crystal, symmetry, case, theory, remark, surface formation energy [J/m2]
Ba₂Au₆Ge₃, P6̄2m, "(101̄0) surface plane, 6.8 Å film", PET-OMAD-S (machine-learned potential), -, 0.64
TiTa5, P21/m, "(001) surface, 16.0 Å film", HISS, doubtful: it includes the strain energy of another functional's geometry, 3.08